With rev-vdW-DF2, we obtain for the reaction Ru(C6H6)(chd)* + O* → Ru(chd)* + cyclo[CH(O)CHCHCHCHCH]* on Ru(10-15) (chd: 1,3-cyclohexadiene) (remark: an earlier saddle may be higher) a Ru-C bond length in the transition state (breaking bond) of 3.42 Å, a carbon-oxygen distance in the activated complex (bond being formed) of 1.83 Å, an imaginary frequency of the transition state (magnitude, rigid slab) of 406 cm-1, a net adsorbate charge at the transition state from Bader analysis of -0.95 e and a ZPVE correction to the forward barrier height of 0.02 eV.